{"formula": "HfO2", "sg": "Pca21", "case": "interstitial H, net spin 1 μB at charge 0 and 0 μB at charge -1, in a metastable form at charge 0", "xc": "DD-r2SCAN", "remark": "one charge is never the lowest (negative U); such values missed their lab check", "photon energy of vertical emission on electron capture at charge 0, if radiative [eV]": 1.39, "vertical optical transition energy for electron ionization at q = -1 [eV]": 5.78, "vertical PL energy, valence band hole captured by the defect at q = -1 [eV]": 1.10, "vertical valence-band-to-defect transition energy, initial charge 0 [eV]": 5.49}